Computed values

| compound | space group | case | method | remark | result | expt. |
|---|---|---|---|---|---|---|
| AlP | P-6m2, #187 | - | RPA@r2SCAN | - | ΔE relative to the ZB phase 627.7 meV atom⁻¹ | - |
| ScNi2Si2 | I4/mmm | - | PBEsol | - | cell length a 3.773 Å; lattice parameter c 9.527 Å; ρ_calc 5.351 g cm⁻³; avg. NN distance r_NN 2.382 Å | a = 3.806, c = 9.579 Å (tetragonal) |
| Al4RhCaSi2 | P4/mmm, #123 | - | PBEsol | - | formation energy per atom -0.5 eV per atom | - |
| Ga2BeSiN4 | I-42m, #121 | - | SevenNet-0 (machine-learned potential) | - | formation energy per atom -0.9 eV per atom | - |
| AuBaSi | P-6m2, #187 | - | r2SCAN | - | density of states N(E) averaged over approximately E_F ± 0.2 eV 0.723 states/eV per atom; avg. Fermi velocity v_F 4.213 10⁵ m/s; ħω_p (directional average) 4.453 eV; ab-plane unscreened plasma frequency 5.364 eV; bare c-axis plasma frequency ω_p,c 1.389 eV; mean ρ_0 × λ over crystal directions 17.04 10⁻¹⁶ Ω m² | - |
| Pd3Zr2Mg | P4/mmm, #123 | - | PET-OMat-S (machine-learned potential) | - | volume 18 Å^3/atom | - |
| RbCsSe | F-43m, #216 | - | r2SCAN | without LO-TO splitting | highest Γ-point phonon frequency 94 cm^-1 | - |
| BeZnSe2 | I-42d, #122 | +4.5% shear strain between [110] and [001] | r2SCAN+D3(BJ) | - | total (electronic + ionic) dielectric constant 9 | - |
| IrSiTe | P21/c | - | PET-MAD-S 1.6 (machine-learned potential) | - | lowest optical phonon frequency at Γ (imaginary shown as negative) 91.07 cm^-1; directionally averaged lattice thermal conductivity κ_L at 300 K 28.78 W m⁻¹ K⁻¹; mean phonon thermal conductivity κ_ph at 300 K, excluding phonon-isotope scattering 29.97 W m⁻¹ K⁻¹ | - |
| ZrHfC2 | Pmmn, #59 | - | PET-OMAD-S (machine-learned potential) | - | formation energy per atom -1.0 eV per atom | - |
| AsSeBr | P21/m | on the lattice of AsSeCl | rev-vdW-DF2 | - | lowest optical phonon frequency at Γ (imaginary shown as negative) 72.65 cm^-1 | - |
| Bi2Ca2O7 | C2/m, #12 | - | LDA | - | m_e* 0.37 m_0 | - |
| LiNa2Sb | F-43m, #216 | - | PBEsol | doubtful | total (electronic + ionic) dielectric constant 20 | - |
| 4H-SnS2 | - | +3.38% shear strain between [1-100] and [0001] | r2SCAN+D3(BJ) | - | calculated min. direct gap 1.875 eV | unstrained SnS2 (CdI2 type, P-3m1): smallest direct gap = 2.88 eV (single crystal, forbidden direct transitions, optical absorption) |
| NiB4 | R-3m, #166 | - | MACE-MPA-0 (machine-learned potential) | - | Voigt–Reuss–Hill shear modulus 132.9 GPa; VRH Young's modulus 333.2 GPa; elastic modulus C11 359.1 GPa; elastic modulus C12 118.7 GPa; elastic modulus C13 161.8 GPa; elastic modulus C33 448.7 GPa | - |
| Mg4SSe3 | Cm | - | LDA | - | calculated min. direct gap 2.533 eV | - |
| ZnCu2I2Cl2 | Cmm2, #35 | - | r2SCAN+SOC | - | m_e* 0.28 m_0 | - |
| L21 AlCu2Ti | - | - | vdW-DF2 | - | density of states N(E) averaged over approximately E_F ± 0.2 eV 0.485 states/eV per atom; avg. Fermi velocity v_F 4.412 10⁵ m/s | - |
| InRh2Fe | P4/mmm, #123 | - | r2SCAN | - | net magnetization 1.2 μB per atom | - |
| SnPb3O6 | R-3, #148 | at 1.5 GPa | PBEsol0 | without LO-TO splitting | highest Γ-point phonon frequency 734 cm^-1 | - |
| SnGe3Si6 | Imm2, #44 | - | LDA | - | formation energy per atom 0.1 eV per atom | - |
| K2AlGaTe4 | I-42m | - | SevenNet-0 (machine-learned potential) | - | volume 34 Å^3/atom | - |
| Mo4W2TaHf | P4/mmm, #123 | - | r2SCAN | - | volume 16 Å^3/atom | - |
| β-cristobalite SiO2 | I-42d, #122 | - | HSE06+BSE | - | binding energy of the lowest Q = 0 exciton 1.293 eV; refractive index n at 589 nm with electron-hole interaction 1.527 | SiO2 (amorphous): refractive index = 1.46 (infrared); SiO2 (α-quartz, P3121): exciton binding energy = 0.6 eV (single crystal, approximate, absorption edge minus first exciton peak) |